Calculated properties

Calculations on an atomically thin sheet of ZrP₂O₆F₂ in P3̄m1 (1 layer) with r²SCAN+D3(BJ)-ATM yield an EA of 3.4 eV. With PBEsol, we obtain for the Mg₂AgInS₄ (010) surface in Cm (10.1 Å film) an EA of 4.3 eV. With r2SCAN, we obtain for the RbAg₃Se₂ (100) surface in C2/m (15.0 Å film) an EA of 3.8 eV. Calculations on the In₂GaSb₃ (010) surface in Imm2 (13.5 Å film) with PBEsol yield an EA of 4.2 eV.